Calculated properties

r2SCAN run on tetragonal Fe₄Pd₅Ag in P4/mmm, No. 123 finished: mean Bader basin volume (Fe) = 11.1 Å³, mean Bader basin volume (Pd) = 16.4 Å³, mean Bader basin volume (Ag) = 15.7 Å³
r²SCAN+rVV10 run on monoclinic C₁₀H₁₃BrN₂O₄ in P2₁, No. 4 finished: field gradient Vzz (Br) = -4.14 ×10²¹ V/m², field gradient's asymmetry (Br) = 0.58, quadrupole coupling size (Br) = 30.9 MHz, highest NQR line (Br) = 16.3 MHz